Within PBEsol on r²SCAN geometries, Ti on Mo's site in amorphous Mo2C (mean over sites) (remark: not checked against measurements; a learned potential made the glass; sites were chosen for an easy hop of the host's atom) is found to have a binding energy to a neighboring Mo vacancy (positive = attractive) of 0.07 eV, a migration barrier into a neighboring Mo vacancy of 0.59 eV and an E_a(vacancy hop) − E_a(Mo self-hop), from barrier difference minus vacancy binding of -0.47 eV.